Computed values

compound & symmetry & functional & remark & squared Drude plasma energy (along a) [eV²] & squared Drude plasma energy (along b) [eV²] & squared Drude plasma energy (along c) [eV²] \\
\hline
Al1 Lu1 Si1 & Cmcm & r²SCAN with spin–orbit coupling & not checked against measurements & 29.0 & 11.4 & 20.4 \\